With PBE+D3, we obtain for P-site Si (site 1 of 3) in a sheet of GeP (1 in 18) a total magnetization of the cell of 1 μ_B and a maximum site-projected spin moment of 0.187 μ_B.
Calculations on a neutral Ge monovacancy in GeO4Sn (Pmn21, no. 31) (24-atom cell) with GGA-PBEsol yield a total magnetization of the cell of 3.999 μ_B and a maximum site-projected spin moment of 0.604 μ_B.
Calculations on a neutral native Sb interstitial in Al3In2Sb5 (Cm, no. 8) (30-atom cell) with GGA-PBE (remark: doubtful) yield a total magnetization of the cell of 0.107 μ_B and a maximum site-projected spin moment of 0.013 μ_B.
With DFT-LDA, we obtain for Si-site Al (site 4 of 5) in GeN8Si5 (Pm, no. 6) (10% Al) (remark: doubtful) a total magnetization of the cell of 0.371 μ_B and a maximum site-projected spin moment of 0.125 μ_B.
With GGA-PBE, we obtain for Ca substituting for La in LaNbO4 (I41/a) (1 in 4) (remark: doubtful: it relaxed to a cell whose proportions differ from the given one's by over 8%) a total magnetization of the cell of 0.999 μ_B and a maximum site-projected spin moment of 0.078 μ_B.
With GGA-PBEsol, we obtain for a neutral native Nb interstitial in Nb2O8ScY (P2, no. 3) (24-atom cell) a total magnetization of the cell of 1 μ_B and a maximum site-projected spin moment of 0.349 μ_B.
With r²SCAN, we obtain for Pb-site Cd in cubic antiperovskite Ca3OPb (1 in 8) (remark: doubtful: the moment doesn't fit the electron count, so bands are partly filled on this k-mesh) a total magnetization of the cell of 1 μ_B and a maximum site-projected spin moment of 0.079 μ_B.
With GGA-PBEsol, we obtain for a neutral Si monovacancy (next to 3 Ge and 1 Si) in Ge3Si5 (P-43m, no. 215) (32-atom cell) (remark: doubtful) a total magnetization of the cell of 0.275 μ_B and a maximum site-projected spin moment of 0.054 μ_B.